Compound  Space group  Case  Method  Remark  ²⁹Si A-tensor principal component of least magnitude [MHz]  Middle principal silicon-29 HFC value by magnitude [MHz]  ²⁹Si principal hyperfine coupling constant of largest magnitude [MHz]
4H-SiC  P63mc  Si on C's site next to Ti on Si's site, 4H polytype, charge -1, spin 1/2, on the quasi-cubic site of C and the quasi-cubic site of Si, about Cs symmetry, nucleus: Si with 3 C at 1.88 to 1.89 Å and 1 Si at 2.17 Å, 3.82 Å from the atom with the most spin, mean of 2 alike  HSE06  the isotropic part lacks core polarization  -19.6  -19.6  -22.8
diamond cubic Si  No. 227  substitutional platinum next to substitutional selenium, charge 0, spin 1, about C3v symmetry, nucleus: Si with 4 Si at 2.35 to 2.36 Å, 6.0 Å from the atom with the most spin, mean of 3 alike  HSE06  the ground state is unsure; sensitive to the k-mesh; the isotropic part lacks core polarization  -4.35  -4.44  -7.05